Calculated properties

When solid Al2(C9H14N2)2(Me)2 (C9H14N2 has SMILES CC(C)(C)[N-]Cc1ccc[n-]1) (molecular solid, P21/c, 4 f.u. per primitive cell) is calculated with rev-vdW-DF2, the average Al–N bond length is 1.940 Å, the average Al–C bond length is 1.964 Å, the closest approach of carbon and hydrogen atoms in different molecules is 2.63 Å, the intermolecular d_min(H···H) is 2.19 Å and the closest approach of nitrogen and hydrogen atoms in different molecules is 2.73 Å.